First-principles data

Formula  Symmetry  Theory  Formation energy [eV/atom]
Th11Os8Ta2B2O20  P4/mmm  r2SCAN meta-GGA  -3.01